Relaxed structures from a DFT study of Mg on Al's site at the Al core of the 90° Shockley partial in AlAs (F-43m)

They can include metastable forms and reference structures, such as a clean host or a free molecule. Learned potentials proposed many of the starting structures, and made any amorphous part.

The defect in the dipole's cell (Al287As288Mg, charge -1), relaxed in r2SCAN:
576
Lattice="19.6482 -19.728 0.0167 22.0094 19.728 -0.0284 0 0 16.0645" pbc="T T T"
As 15.679 -13.555 0.011
Al 18.009 -12.732 0.011
Al 24.927 -12.707 0.009
As 10.991 -10.262 0.023
As 17.979 -10.268 0.008
Al 20.304 -9.45 0.007
As 20.342 -6.986 0.006
As 27.225 -6.993 -0.001
Al 22.662 -6.161 0.004
Al 29.537 -6.22 0.024
Al 8.612 -6.122 0.018
As 36.276 -3.8 -0.006
As 8.518 -3.672 0.017
As 22.795 -3.695 0
As 29.604 -3.748 0.019
Al 3.817 -2.858 0.01
Al 18.213 -2.866 0
Al 1.103 0.419 0.013
Al 7.935 0.41 0.039
As 35.471 2.834 0.01
As 21.203 2.877 -0.003
Al 16.696 3.748 -0.007
Al 23.528 3.717 -0.005
Al 37.798 3.711 -0.014
As 30.653 6.121 0.04
As 16.753 6.193 0.01
As 23.637 6.176 0.001
Al 12.152 6.965 -0.012
Al 19.045 6.999 0.002
Al 25.965 6.993 0.006
Al 32.99 6.979 0.005
As 12.151 9.412 -0.006
As 19.067 9.452 0.007
As 26 9.455 0.002
Al 14.45 10.206 0.032
Al 21.365 10.283 -0.002
Al 28.327 10.284 0.013
As 21.323 12.743 -0.007
As 28.299 12.747 -0.005
Al 16.716 13.477 -0.001
Al 23.631 13.571 -0.011
As 23.512 16.029 -0.024
Al 18.883 16.828 -0.022
As 3.438 -0.414 0.073
Al 30.636 3.639 0.101
As 14.428 12.657 0.076
Al 31.92 -3.021 0.231
Al 14.003 0.585 0.22
As 32.476 -0.611 0.744
Al 11.675 0.585 1.293
As 34.778 -0.616 1.752
As 12.26 -3.574 1.856
As 28.853 -0.473 1.944
Al 24.376 0.431 1.935
As 10.995 2.859 1.857
Al 13.216 3.764 1.945
As 16.972 -16.841 2.013
Al 19.289 -16.014 2.018
As 19.173 -13.556 2.016
As 26.069 -13.532 1.993
Al 14.48 -12.757 2.02
Al 21.49 -12.739 2.016
As 14.477 -10.276 2.014
As 21.453 -10.278 2.012
As 28.328 -10.265 1.988
Al 23.763 -9.452 2.014
Al 30.648 -9.532 2.015
Al 9.83 -9.393 2.035
Al 16.816 -9.445 2.017
As 30.642 -7.092 2.016
As 16.858 -6.976 2.021
As 23.79 -6.992 2.01
As 9.844 -6.904 2.024
Al 19.196 -6.158 2.015
Al 26.099 -6.185 2.008
Al 12.195 -6.053 1.952
As 5.032 -3.668 2.026
As 19.334 -3.695 2.019
As 26.197 -3.72 2.001
Al 35.149 -3.049 2.019
Al 21.672 -2.859 2.005
Al 28.503 -2.934 2.018
Al 14.703 -2.809 1.985
As 22.029 -0.408 1.987
Al 17.55 0.41 2.033
Al 39.322 0.435 1.969
As 4.194 2.871 1.979
As 17.774 2.87 2.009
As 24.7 2.881 1.993
Al 34.197 3.591 2.021
Al 6.468 3.739 1.974
Al 20.071 3.705 2.009
Al 27.063 3.686 2.003
As 34.15 6.087 2.004
As 13.284 6.211 2.013
As 20.179 6.165 2.011
As 27.143 6.154 2.01
Al 8.723 7.017 1.981
Al 15.586 6.972 2.017
Al 22.485 7.001 2.009
As 15.61 9.423 2.034
As 22.522 9.463 2.008
As 29.516 9.452 2.022
Al 17.902 10.246 2.016
Al 24.838 10.293 2.009
As 17.866 12.704 2.017
As 24.81 12.757 2.001
Al 20.155 13.547 2.002
Al 27.132 13.599 2.005
As 20.037 16.007 1.987
Al 22.326 16.852 1.983
As 21.989 19.306 1.985
Al 32.931 -6.313 2.125
Al 7.36 -2.785 2.058
As 15.28 -0.42 2.065
Al 4.657 0.434 2.054
Al 29.487 6.968 2.051
As 7.033 -0.344 2.18
As 31.766 2.785 2.155
As 32.891 -3.873 2.266
Al 31.081 0.414 2.478
As 11.785 -0.381 3.648
Al 11.209 -2.745 3.928
As 38.115 -0.421 3.919
Al 27.705 0.418 3.9
Al 35.739 0.419 3.888
As 20.438 -16.849 4.024
Al 22.748 -16.029 4.028
As 15.677 -13.564 4.023
As 22.631 -13.57 4.023
Al 24.938 -12.753 4.018
Al 18.008 -12.739 4.022
As 10.993 -10.272 4.035
As 17.982 -10.276 4.02
As 24.887 -10.295 4.017
Al 20.306 -9.456 4.019
Al 27.192 -9.499 4.011
Al 13.319 -9.396 4.014
As 27.184 -7.054 4.016
As 20.345 -6.994 4.017
As 13.339 -6.908 3.993
Al 29.5 -6.344 4.025
Al 22.662 -6.163 4.015
Al 15.699 -6.118 4.026
Al 8.687 -5.998 4.035
As 29.492 -3.921 4.009
As 36.285 -3.77 4.049
As 15.803 -3.653 4.035
As 22.789 -3.702 4.01
As 8.717 -3.488 4.039
Al 3.797 -2.866 4.024
Al 25.106 -2.877 4.006
Al 18.186 -2.848 4.022
As 3.45 -0.415 4.016
As 25.406 -0.419 3.977
Al 1.13 0.427 3.998
Al 14.079 0.4 4.029
Al 20.924 0.423 4.028
As 28.216 2.843 4.033
As 14.319 2.869 3.961
As 21.217 2.877 4.012
As 35.449 2.861 4.009
As 7.445 2.979 4.006
Mg 9.865 3.74 3.97
Al 16.613 3.682 4.006
Al 23.541 3.714 4.004
Al 37.794 3.703 3.987
As 16.719 6.144 4.021
As 23.651 6.178 4.012
As 9.849 6.291 3.973
Al 12.13 7.02 4.011
Al 19.018 6.969 4.016
Al 25.978 7.006 4.015
Al 32.992 6.967 4.019
As 19.053 9.428 4.019
As 12.162 9.463 4.019
As 26.024 9.477 4.013
Al 14.467 10.211 4.048
Al 21.352 10.269 4.016
Al 28.355 10.327 4.021
As 21.315 12.73 4.01
As 28.362 12.811 4.008
Al 16.723 13.5 4.034
Al 23.621 13.562 4.006
As 23.499 16.02 3.993
Al 18.882 16.853 3.986
As 18.586 -0.408 4.081
As 30.649 6.113 4.082
As 14.452 12.649 4.092
Al 30.623 3.632 4.151
Al 31.703 -3.047 4.269
Al 8.037 0.641 4.283
As 31.191 -0.625 4.802
Al 10.377 0.623 5.382
As 28.879 -0.618 5.781
As 34.807 -0.48 5.928
Al 39.303 0.423 5.936
As 16.952 -16.851 6.025
Al 19.277 -16.024 6.03
As 19.165 -13.564 6.033
As 26.065 -13.527 6.043
Al 14.515 -12.719 6.031
Al 21.483 -12.748 6.031
As 21.445 -10.286 6.03
As 28.329 -10.26 6.034
As 14.493 -10.25 6.018
Al 23.755 -9.463 6.022
Al 30.644 -9.51 6.042
Al 9.831 -9.397 6.042
Al 16.829 -9.437 6.026
As 16.871 -6.976 6.02
As 23.775 -7.005 6.025
As 9.843 -6.908 6.038
Al 19.206 -6.159 6.024
Al 26.084 -6.215 6.026
Al 12.192 -6.054 6.021
As 26.158 -3.76 6.023
As 5.006 -3.702 6.023
As 19.343 -3.701 6.018
As 12.249 -3.571 6.024
Al 28.467 -3.04 6.006
Al 21.679 -2.864 6.021
Al 35.125 -2.947 6.038
Al 7.323 -2.809 6.033
As 22.045 -0.417 6.027
Al 24.359 0.443 6.004
As 4.182 2.877 6.049
As 11.049 2.878 6.042
As 17.75 2.868 6.019
As 24.685 2.891 6.02
Al 6.463 3.744 6.028
Al 13.275 3.709 6.002
Al 20.061 3.694 6.014
Al 27.034 3.709 6.019
As 13.287 6.172 5.998
As 20.173 6.157 6.022
As 27.134 6.172 6.029
As 34.197 6.164 6.026
Al 8.722 7.019 5.972
Al 15.582 6.963 6.031
Al 22.482 6.99 6.018
As 22.518 9.452 6.021
As 29.512 9.467 6.036
Al 17.905 10.234 6.029
Al 24.834 10.279 6.02
As 17.877 12.688 6.029
As 24.799 12.74 6.012
Al 20.158 13.553 6.016
Al 27.119 13.574 6.009
As 20.038 16.017 5.998
Al 22.328 16.86 5.999
As 22.005 19.318 5.972
As 30.64 -7.066 6.055
Al 32.941 -6.303 6.111
Al 14.661 -2.786 6.061
As 6.75 -0.422 6.111
Al 4.483 0.421 6.065
Al 17.374 0.421 6.069
Al 34.274 3.701 6.052
Al 29.476 6.99 6.066
As 15.61 9.416 6.054
As 32.908 -3.86 6.198
As 14.99 -0.342 6.177
As 31.943 2.836 6.174
Al 32.595 0.456 6.489
As 10.218 -0.426 7.681
Al 10.833 -2.79 7.944
Al 27.945 0.423 7.916
Al 35.962 0.399 7.889
As 20.411 -16.855 8.05
As 15.679 -13.555 8.043
As 22.628 -13.559 8.044
Al 18.009 -12.733 8.043
Al 24.925 -12.705 8.029
As 17.979 -10.269 8.039
As 24.895 -10.25 8.036
Al 20.305 -9.451 8.037
Al 13.327 -9.423 8.031
Al 27.204 -9.448 8.034
As 13.37 -6.953 8.007
As 20.343 -6.987 8.037
As 27.225 -6.992 8.041
Al 22.662 -6.161 8.035
Al 15.72 -6.144 8.03
As 36.276 -3.799 8.026
As 15.854 -3.689 8.023
As 22.796 -3.696 8.031
Al 3.817 -2.859 8.041
Al 18.213 -2.866 8.03
Al 25.117 -2.863 8.024
As 18.586 -0.425 8.021
As 25.565 -0.415 7.953
As 38.264 -0.434 7.974
Al 1.1 0.419 8.047
Al 20.902 0.425 8.012
As 35.471 2.834 8.042
As 7.631 2.878 8.005
As 21.203 2.877 8.026
As 28.247 2.863 8.005
As 14.441 3.024 8.03
Al 9.905 3.746 7.958
Al 23.528 3.717 8.025
Al 37.797 3.711 8.018
Al 16.712 3.76 8.043
As 9.848 6.201 7.981
As 16.759 6.203 8.04
As 23.637 6.175 8.032
Al 12.154 6.968 8.006
Al 19.05 7.004 8.034
Al 25.965 6.992 8.038
Al 32.99 6.978 8.037
As 12.152 9.414 8.022
As 19.069 9.456 8.04
As 25.999 9.454 8.034
Al 21.367 10.285 8.03
Al 28.326 10.282 8.045
As 21.324 12.745 8.026
As 28.297 12.744 8.027
Al 16.717 13.478 8.031
Al 23.631 13.571 8.022
As 23.512 16.029 8.009
Al 18.883 16.829 8.01
Al 22.71 -16.023 8.057
As 10.991 -10.262 8.055
Al 29.538 -6.22 8.056
Al 8.61 -6.127 8.05
As 8.515 -3.678 8.052
As 29.604 -3.749 8.052
As 3.434 -0.415 8.102
Al 7.933 0.404 8.07
Al 30.636 3.639 8.132
As 30.653 6.121 8.072
Al 14.451 10.208 8.06
As 14.428 12.659 8.107
Al 31.92 -3.021 8.264
Al 13.976 0.632 8.272
As 32.476 -0.612 8.776
Al 11.646 0.615 9.373
As 34.778 -0.618 9.784
As 12.265 -3.582 9.891
As 16.966 -16.843 10.049
As 26.064 -13.528 10.023
Al 21.486 -12.735 10.049
As 14.477 -10.277 10.045
As 21.449 -10.275 10.045
As 28.333 -10.28 10.032
Al 23.759 -9.45 10.046
Al 30.65 -9.534 10.042
Al 16.815 -9.446 10.048
As 30.641 -7.095 10.049
As 16.859 -6.978 10.05
As 23.788 -6.99 10.043
Al 19.197 -6.159 10.045
Al 26.096 -6.182 10.044
Al 12.197 -6.06 9.985
As 19.335 -3.696 10.047
As 26.196 -3.717 10.036
Al 21.673 -2.859 10.035
Al 14.706 -2.813 10.014
As 28.853 -0.472 9.976
As 22.031 -0.408 10.015
Al 24.377 0.432 9.965
Al 39.319 0.433 10.002
As 4.223 2.871 10.033
As 10.967 2.932 9.974
As 17.79 2.867 10.047
As 24.701 2.882 10.023
Al 6.494 3.749 9.988
Al 20.083 3.705 10.044
Al 27.064 3.686 10.035
Al 13.236 3.787 10.003
As 34.149 6.086 10.036
As 13.293 6.226 10.038
As 20.182 6.165 10.043
As 27.144 6.155 10.042
Al 8.717 7.002 9.985
Al 15.599 6.98 10.047
Al 22.487 7.002 10.042
As 22.523 9.464 10.041
Al 17.903 10.249 10.049
Al 24.839 10.293 10.041
As 17.866 12.705 10.05
As 24.81 12.757 10.034
Al 20.155 13.546 10.035
Al 27.133 13.598 10.037
As 20.036 16.006 10.02
Al 22.325 16.85 10.016
As 21.985 19.304 10.018
Al 19.28 -16.013 10.056
As 19.17 -13.556 10.05
Al 14.479 -12.757 10.052
Al 9.831 -9.395 10.068
As 9.844 -6.906 10.056
As 5.031 -3.668 10.059
Al 35.149 -3.051 10.051
Al 28.503 -2.934 10.051
Al 7.359 -2.787 10.091
As 15.274 -0.419 10.082
Al 4.642 0.425 10.085
Al 17.549 0.408 10.061
Al 34.195 3.59 10.053
Al 29.488 6.968 10.083
As 15.61 9.427 10.066
As 29.517 9.452 10.054
Al 32.931 -6.315 10.156
As 7.019 -0.342 10.209
As 31.764 2.785 10.187
As 32.89 -3.875 10.299
Al 31.081 0.413 10.51
As 11.803 -0.389 11.692
Al 27.705 0.419 11.932
Al 35.737 0.418 11.92
Al 24.932 -12.749 12.049
As 24.884 -10.293 12.05
Al 27.189 -9.502 12.044
Al 13.32 -9.399 12.047
As 27.184 -7.057 12.049
As 20.343 -6.992 12.05
As 13.342 -6.913 12.025
Al 22.659 -6.162 12.048
As 29.491 -3.922 12.042
As 22.788 -3.7 12.043
Al 25.103 -2.873 12.038
Al 11.211 -2.755 11.958
As 3.441 -0.419 12.049
As 25.405 -0.416 12.009
As 38.112 -0.425 11.951
Al 1.123 0.424 12.031
As 14.333 2.862 11.996
As 21.226 2.876 12.046
As 35.445 2.86 12.042
As 7.558 3.016 12.031
Al 16.628 3.683 12.039
Al 23.548 3.714 12.037
Al 37.787 3.703 12.02
Al 9.864 3.782 11.984
As 9.851 6.231 11.997
As 23.653 6.179 12.044
Al 12.152 7.003 12.044
Al 19.022 6.969 12.049
Al 25.98 7.007 12.047
As 26.025 9.478 12.045
Al 21.352 10.269 12.048
As 21.314 12.729 12.042
As 28.363 12.812 12.04
Al 23.62 13.56 12.038
As 23.497 16.017 12.026
Al 18.879 16.849 12.018
As 20.438 -16.85 12.056
Al 22.745 -16.025 12.06
As 15.675 -13.564 12.055
As 22.628 -13.567 12.055
Al 18.004 -12.737 12.055
As 10.993 -10.273 12.068
As 17.979 -10.275 12.053
Al 20.302 -9.453 12.052
Al 29.499 -6.346 12.057
Al 15.702 -6.123 12.056
Al 8.688 -5.999 12.067
As 36.282 -3.776 12.082
As 15.81 -3.659 12.061
As 8.719 -3.486 12.071
Al 3.794 -2.869 12.057
Al 18.191 -2.852 12.052
As 18.593 -0.412 12.103
Al 14.098 0.391 12.059
Al 20.929 0.422 12.056
As 28.216 2.843 12.066
As 16.722 6.144 12.054
As 30.649 6.113 12.115
Al 32.992 6.966 12.052
As 12.146 9.445 12.052
As 19.053 9.428 12.052
Al 14.459 10.198 12.081
Al 28.356 10.327 12.054
As 14.445 12.638 12.124
Al 16.718 13.493 12.066
Al 30.622 3.632 12.183
Al 31.702 -3.048 12.302
Al 8.044 0.617 12.297
As 31.191 -0.626 12.835
Al 10.371 0.602 13.394
As 28.878 -0.618 13.813
Al 28.466 -3.039 14.038
As 34.806 -0.482 13.961
Al 24.359 0.444 14.037
Al 39.3 0.421 13.969
As 10.979 2.933 13.951
As 17.761 2.863 14.047
Al 13.27 3.71 14.017
Al 20.069 3.694 14.046
As 13.287 6.168 14.039
Al 8.719 6.995 14.027
As 24.801 12.741 14.045
Al 20.156 13.551 14.048
Al 27.122 13.577 14.043
As 20.036 16.015 14.03
Al 22.327 16.858 14.031
As 22.002 19.316 14.006
As 16.947 -16.852 14.055
Al 19.27 -16.024 14.058
As 19.163 -13.564 14.064
As 26.061 -13.527 14.074
Al 14.514 -12.719 14.064
Al 21.481 -12.744 14.064
As 14.493 -10.25 14.052
As 21.441 -10.283 14.061
As 28.335 -10.281 14.054
Al 23.751 -9.462 14.056
Al 30.645 -9.514 14.081
Al 9.832 -9.397 14.074
Al 16.828 -9.437 14.06
As 30.639 -7.07 14.087
As 16.87 -6.976 14.053
As 23.773 -7.004 14.057
As 9.844 -6.908 14.07
Al 32.939 -6.307 14.145
Al 19.205 -6.159 14.058
Al 26.082 -6.212 14.055
Al 12.195 -6.058 14.053
As 26.157 -3.758 14.053
As 5.01 -3.698 14.056
As 19.343 -3.701 14.052
As 12.258 -3.575 14.05
Al 21.679 -2.864 14.054
Al 35.124 -2.949 14.071
Al 7.326 -2.801 14.063
Al 14.674 -2.798 14.088
As 6.751 -0.405 14.135
As 22.045 -0.416 14.059
Al 4.477 0.415 14.095
Al 17.395 0.416 14.096
As 4.212 2.876 14.057
As 24.687 2.892 14.054
Al 6.492 3.749 14.072
Al 27.036 3.71 14.053
Al 34.272 3.7 14.085
As 20.174 6.157 14.056
As 27.135 6.172 14.062
As 34.196 6.164 14.059
Al 15.587 6.96 14.066
Al 22.484 6.991 14.051
Al 29.476 6.991 14.098
As 15.606 9.412 14.087
As 22.519 9.453 14.054
As 29.512 9.468 14.069
Al 17.903 10.231 14.062
Al 24.835 10.28 14.052
As 17.874 12.685 14.062
As 32.907 -3.863 14.23
As 15.022 -0.359 14.193
As 31.942 2.835 14.207
Al 32.594 0.456 14.521
As 10.215 -0.424 15.678
Al 27.944 0.423 15.948
Al 35.962 0.399 15.921
As 13.37 -6.952 16.041
Al 10.839 -2.787 15.96
As 25.564 -0.415 15.986
As 38.263 -0.434 16.008
Al 20.904 0.425 16.047
As 7.631 2.882 16.05
As 28.247 2.863 16.039
As 14.426 2.994 16.039
Al 9.908 3.74 15.982
As 9.848 6.196 16.029
As 20.413 -16.855 16.066
Al 22.712 -16.024 16.067
As 22.629 -13.56 16.07
As 24.895 -10.253 16.064
Al 27.205 -9.45 16.056
Al 13.327 -9.423 16.065
Al 15.72 -6.144 16.064
As 15.855 -3.69 16.06
Al 25.116 -2.863 16.057
As 18.59 -0.425 16.058
